Within HSE, V2ScYO8 (No. 119) (remark: doubtful: it includes the strain energy of another functional's geometry) is found to have a mixing energy relative to YVO4 and ScVO4 in the I41/amd structure of 15.42 meV/atom.